First-principles data

With r²SCAN+rVV10, we obtain for Cs2Pb2Se3 (C2/c, No. 15) an avg. Bader vol. (Cs) of 38.6 Å3, an avg. Bader vol. (Pb) of 29.4 Å3 and an avg. Bader vol. (Se) of 38.8 Å3.
With r2SCAN meta-GGA, we obtain for Ba8Pt3Ag2 (C2/m, No. 12) a mean Bader effective charge Q_B of Ba of 1.01 e, a mean Bader effective charge Q_B of Pt of -1.77 e and a mean Bader effective charge Q_B of Ag of -1.36 e.
With r2SCAN meta-GGA, we obtain for HfZrMn4 (R3m) a logarithmic volume derivative of the magnetic moment of 1.69 and a bulk modulus B of 72.9 GPa.
With HSE06 hybrid DFT, we obtain for lacunar spinel AlV4S8 (F-43m, No. 216) a calculated lowest direct bandgap of 0.99 eV.